Simulation summary

formula; symmetry; method; longitudinal sound velocity v_l (polycrystalline) [km s⁻¹]; v_t (polycrystal) [km s⁻¹]; Debye temperature from elastic wave velocities [K]
Ba3Zn2Cd; P-3m1; DFT-LDA; 2.984; 1.722; 180.3